Calculated properties

1. Sr3STe2 in I4/mmm: HSE06 theoretical minimum direct energy gap 2.549 eV
2. Cu₃AsS₄ in Pmn2₁, ε_biax = +1% in the (100) plane: LDA density of states within about 0.4 eV of the Fermi energy 0.192 states/eV per atom